First-principles data

amorphous SiO2 with 4.1 OH per nm², band of the rock of CH3 bonded to N (mixed with the antisymmetric N-C stretch of CH3 bonded to N; the 2nd highest in wavenumber of 4 such; 2 modes per cell) at the reacting site before the step O-H* + O-SiMe2(NMe2)* → (O)2SiMe2* + HNMe2 (earlier: SiMe2(NMe2)2 binds at O-H and loses NMe2 as HNMe2), 1.5 nm² cell by r2SCAN+rVV10 (remark: such values missed their lab check in r2SCAN+rVV10; one small patch, and a learned potential made the glass) -> intensity-weighted mean harmonic frequency 1170 cm-1, harmonic wavenumber with deuterium substituted for hydrogen 1033 cm-1
splitting of the silicon model compound Si(SiH3)F2-SiH3 at the Si-Si bond by the HF2⁻ anion in water, +1 explicit H2O, [etchant] = 1 M, associative route by r2SCAN-D4/SMD//B3LYP-D4 (remark: this method missed its lab check; with so few waters the barrier may be far off) -> activation free energy at 25 °C (largest rise from the reactants or any earlier minimum) 54.1 kJ mol⁻¹, log10 of the pseudo-first-order Eyring rate constant per bond in s⁻¹ at 25 °C and 1 mol/L etchant 3.3
the reaction AlF* + H* → Al* + HF* on Al-terminated NiAl(100) by r2SCAN+rVV10//rev-vdW-DF2 (remark: the same calculation in rev-vdW-DF2 missed its lab check; freeing the products takes more than this barrier; a much lower path may exist; probably too high; only an estimate, as no saddle converged; a reactant or product has no intact minimum) -> activation energy relative to the separately adsorbed reactants 2.08 eV
CHCC adsorbate on the CoAl(110) slab with mixed Al–Co termination and a pre-existing O adlayer of 6.6 atoms/nm², 0.91 nm² of surface per periodic cell by optB88-vdW//rev-vdW-DF2 (remark: the same calculation in rev-vdW-DF2 missed its lab check on clean surfaces) -> E_form using CH4 gas and H2 gas as references 4.24 eV, change in adsorbate binding energy from the clean surface (positive = weakened, negative = strengthened) -0.19 eV
amorphous In-Zn mixed oxide with a molar In-to-Zn ratio of 1:1, O atom (of a hydroxyl; neighbours Zn at 2.13 Å (which has 4 O), In at 2.24 Å (6 O), In at 2.40 Å (5 O); H at 0.990 Å; 0.99 Å from the defect) at interstitial H (charge +1; as a hydroxyl; nearest metals Zn at 2.2 Å, In at 2.6 Å, In at 2.7 Å, In at 2.7 Å and In at 2.9 Å) by r2SCAN (remark: such values missed their lab check; a learned potential made the glass) -> nuclear quadrupole coupling constant C_Q of ¹⁷O -4.31 MHz, η (EFG) 0.84
Co adatom on bare AlN(10-10), not reacted with the substrate by rev-vdW-DF2 (remark: the same calculation in r2SCAN+rVV10 missed its lab check) -> E_bind vs. free atom (> 0 if bound) 2.81 eV
α-In2Se3-type monolayer of Al2SeTe2 (Se-Al-Te-Al-Te from the bottom), reversed form (fourfold metal above) on the polar form's lattice, polar form being the one with its fourfold metal below by HSE06 on r2SCAN+rVV10 geometries (remark: not checked against measurements) -> computed band gap E_g 1.6 eV
clean Mo(110) surface, surface Mo atom (bonded to 10 Mo, and to Cl and Si of the adsorbate; 0.1 Å above the adsorbate-free surface's top heavy atom; one of 2 alike) beside intact adsorbed SiCl2, coverage 0.89 × 10¹⁴ cm⁻² by RPBE ΔSCF on r2SCAN+rVV10 geometries (remark: its lab check passed, but had no case like this; at best metastable, as a reacted form is lower) -> E_B(Mo 3d5/2) (E_F = 0, calibrated to one experimental line) 227.73 eV, molybdenum 3d5/2 core-electron binding energy shift (ΔCEBE) from the same level in the substrate -0.17 eV
bare TiN(100), ordered monolayer of the thiol C11H25NS (R-SH → RS* + ½ H2, R = 11-aminoundecyl), 4.48 molecules per nm², 2 per cell by rev-vdW-DF2 (remark: this kind of calculation missed its lab check; such tilts were far too large) -> mean chain tilt from the substrate normal 37 °
amorphous Ga-Zn mixed oxide with a molar Ga-to-Zn ratio of 2:1, Ga atom (neighbours O at 1.81, 1.82, 1.86 and 1.88 Å; nearest metal Ga at 2.76 Å; 7.75 Å from the defect) at an O vacancy holding one H (charge 0; as H on metal; the missing O was bonded to 2 Ga and 1 Zn; nearest metals Ga at 1.8 Å, Ga at 1.8 Å, Zn at 2.2 Å, Ga at 3.0 Å and Zn at 3.1 Å) by LAK on r2SCAN geometries (remark: not checked against measurements; a learned potential made the glass; the isotropic part lacks core polarization; this form is never the stable one in HSE06) -> ⁶⁹Ga Fermi-contact hyperfine constant 29.8 MHz, ⁶⁹Ga principal hyperfine coupling (smallest in magnitude) 28.4 MHz, intermediate-magnitude principal value of the ⁶⁹Ga hyperfine tensor 28.8 MHz, gallium-69 principal hyperfine parameter A of largest magnitude 32.3 MHz
amorphous In-Ga oxide (In:Ga = 1:2), O atom (neighbours In at 2.04 Å (which has 4 O), In at 2.11 Å (4 O), In at 2.24 Å (6 O); 3.38 Å from the defect) at an O vacancy holding one H (charge 0; as H on metal; the missing O was bonded to 1 In and 2 Ga; nearest metals Ga at 1.8 Å, In at 2.2 Å, Ga at 2.3 Å, Ga at 3.3 Å and Ga at 3.7 Å) by r2SCAN (remark: not checked against measurements; a learned potential made the glass; this form is never the stable one in HSE06) -> ¹⁷O Fermi contact term -70.0 MHz, oxygen-17 principal hyperfine parameter A of smallest magnitude -51.0 MHz, ¹⁷O hyperfine principal value (intermediate in magnitude) -51.0 MHz, principal value of A(¹⁷O) with the largest magnitude -108 MHz
reaction Ni(CH3CH(CH3)NC(CH3)NC(CH3)CH3)(iPr-amd)* → Ni(iPr-amd)* + CH3CH(CH3)NC(CH3)NC(CH3)CH3* on Al-terminated Ni2Al3(10-11), iPr-amd: N,N'-diisopropylacetamidinate by rev-vdW-DF2 (remark: this method missed its lab check; the saddle has no imaginary mode on a rigid slab) -> intrinsic activation energy of the surface step, from the adsorbed reactant 0.47 eV